{"compound": "bare Mo(110) against SiOCH (modelled by methylated amorphous SiO2 with 2.8 Si-CH3 and 1.4 OH per nm²)", "system": "initial uptake of dicarbonyl(methylcyclopentadienyl)(nitrosyl)molybdenum with no inhibitor, precursor partial pressure 10 Pa", "method": "transition-state theory on r2SCAN+rVV10 (no better than guessing on published processes)", "remark": "this method missed its lab check on sticking probabilities; first steps on ideal surfaces, not a film's selectivity; one patch of a glass that a learned potential made; the slab may have a lower form; this approach missed its lab check on selectivity; uptake on Mo(110) may be too high", "decadic logarithm of the uptake rate ratio r(Mo(110))/r(SiOCH) at 150 °C": 13.5, "decadic logarithm of the uptake rate ratio r(Mo(110))/r(SiOCH) at 250 °C": 11.2, "decadic logarithm of the uptake rate ratio r(Mo(110))/r(SiOCH) at 350 °C": 10.0}